[HSE06] Cs2LiFeCl6, slab model of the (110) surface, approximately 14 Å thick, with I on the outermost Cl sites: magnetization M = 0.5 μ_B/atom
[PBEsol] Ni4Cu (space group I4/mmm): magnetization M = 0.4 μ_B/atom